amorphous HfO₂ film surface with an areal OH density of 6.7/nm², reaction C4H11O3Si* + H* → C4H10 + H2O3Si* at a full inhibitor layer of butyltrihydroxysilane (bound by Si(nBu)(OH)3 + OH* → SiC4H11O3* + H2O; 4.2 per nm²), 1.19 nm² cell | transition-state theory on ωB97M-V//r²SCAN+rVV10 (remark: r2SCAN+rVV10 missed its lab check on layers' densities and losses; a higher saddle may lie on the way; one patch of a glass that a learned potential made; other bonds change too; the loss may only thin the layer; with estimated vibrations) | log10 of the net rate per site in s⁻¹, ignoring competing reactions (150 °C) -24.6 | log10 of the net rate per site in s⁻¹, ignoring competing reactions (250 °C) -17.4 | log10 of the net rate per site in s⁻¹, ignoring competing reactions (350 °C) -12.5 | log10 of the net rate per site in s⁻¹, ignoring competing reactions (450 °C) -8.9
TiN(100) (clean surface), reaction CH3O3S* → CH3O2S* + O* at a full inhibitor layer of methanesulfonic acid (bound by MeSO3H → CH3SO3* + ½ H2; 5.6 per nm²), 1.78 nm² cell | transition-state theory on optB88-vdW//r²SCAN+rVV10 (remark: r2SCAN+rVV10 missed its lab check on layers' densities and losses; faster ways of decomposing weren't searched; the product can fall back, so it assumes a further step that takes 1 s; the products may lie far above their lowest places; with estimated vibrations) | log10 of the net rate per site in s⁻¹, ignoring competing reactions (150 °C) -15.0 | log10 of the net rate per site in s⁻¹, ignoring competing reactions (250 °C) -12.1 | log10 of the net rate per site in s⁻¹, ignoring competing reactions (350 °C) -10.1 | log10 of the net rate per site in s⁻¹, ignoring competing reactions (450 °C) -8.7
amorphous SiO₂ film surface with an areal OH density of 4.1/nm², reaction OH* + Si(OH)(OtBu)3 → C12H27O4Si* + H2O (Si(OH)(OtBu)3 = tris(tert-butoxy)(hydroxy)silane) at a full inhibitor layer of (dimethylamino)trimethylsilane (bound by SiMe3(NMe2) + H* → SiC3H9* + C2H7N; 2.8 per nm²), less one molecule per cell,, 1.45 nm² cell, gas at 10 Pa | transition-state theory on r²SCAN+rVV10 (remark: not checked against measurements; one patch of a glass that a learned potential made; the slab has a lower form; with estimated vibrations) | log10 of the net rate per site in s⁻¹, ignoring competing reactions (150 °C) -10.7 | log10 of the net rate per site in s⁻¹, ignoring competing reactions (250 °C) -9.3 | log10 of the net rate per site in s⁻¹, ignoring competing reactions (350 °C) -8.3
clean W(110), reaction Hf(NEtMe)4 → C12H31HfN4* + H* (by C-H scission; Hf(NEtMe)4 = tetrakis(ethylmethylamido)hafnium) at a full inhibitor layer of butanethiol (bound by BuSH → C4H9S* + ½ H2; 6.1 per nm²), 1.48 nm² cell, gas at 10 Pa | transition-state theory on optB88-vdW//r²SCAN+rVV10 (remark: not checked against measurements; from a constrained structure, not a true saddle; the final products' energy is unknown; with estimated vibrations) | log10 of the net rate per site in s⁻¹, ignoring competing reactions (150 °C) -75.6 | log10 of the net rate per site in s⁻¹, ignoring competing reactions (250 °C) -62.5 | log10 of the net rate per site in s⁻¹, ignoring competing reactions (350 °C) -53.6
clean Ru(0001), tricarbonyl(trimethylenemethane)ruthenium adsorbed on a full inhibitor layer of butylamine (bound by BuNH2 → C4H10N* + ½ H2; 2.5 per nm²), 1.57 nm² cell | r²SCAN+rVV10 (remark: not checked against measurements; it binds more strongly between the inhibitors) | molecular adsorption energy (negative if bound) -0.63 eV